First-principles data

| crystal | space group | case | theory | remark | result |
|---|---|---|---|---|---|
| LiNbTe2 | P63/mmc | - | WC | - | elastic constant C13 34.14 GPa; elastic constant C33 76.18 GPa; elastic constant C44 37.40 GPa; Poisson's ratio (Hill average) 0.233; longitudinal speed of sound in a polycrystal 3.958 km/s; transverse speed of sound in a polycrystal 2.336 km/s |
| Cd5CaSe6 | C2/m, no. 12 | - | PET-OMat-S (machine-learned potential) | - | shear modulus (Hill average) 27.08 GPa; Young's modulus (Hill average) 69.41 GPa; Poisson's ratio (Hill average) 0.281; longitudinal speed of sound in a polycrystal 3.809 km/s; transverse speed of sound in a polycrystal 2.100 km/s; elastic Debye temperature 240.7 K |
| ordered Ta0.5Nb0.5C | P-3m1, no. 164 | at 4 GPa | rSCAN | doubtful | density of states within about 0.2 eV of the Fermi level 0.458 states/eV per atom |
| lacunar spinel GaNb4S8 | - | at 8 GPa | LAK | - | density of states within about 0.4 eV of the Fermi level 0.456 states/eV per atom |
| C2ZnN2S2 | C2/m, no. 12 | at 0.5 GPa | PET-OMAD-S+D3(BJ) (machine-learned potential) | - | volume 15 Å³/atom |
| Pt7Mn | I4/mmm, no. 139 | +2.25% axial strain in the [001] direction | PET-OMat-S (machine-learned potential) | - | volume 16 Å³/atom |
| Ba2CuAuAs2 | C2/m | +0.75% shear strain between [010] and [100] | DFT-PBEsol | - | density of states within about 0.4 eV of the Fermi level 0.187 states/eV per atom; energy relative to the unstrained cell 0.157 meV/atom; shear stress 0.260 GPa |
| Pt2Hf | I4/mmm, no. 139 | - | WC | - | formation energy -1.1 eV/atom |
| Al8Cd | I4/mmm, no. 139 | - | DFT-PBEsol | - | volume 17 Å³/atom |
| Co4FeZr | F-43m, no. 216 | under biaxial strain of -1.2% in the (001) plane | DFT (LDA) | - | computed band gap 0.0 eV |
| GdSbO4 | I41/a, no. 88 | - | HSE12 | - | net magnetic moment 1.2 μB/atom |
| TiSe2 | P63/mmc, no. 194 | - | TM | doubtful: it includes the strain energy of another functional's geometry | energy relative to the octahedral (1T) structure 126.2 meV/atom |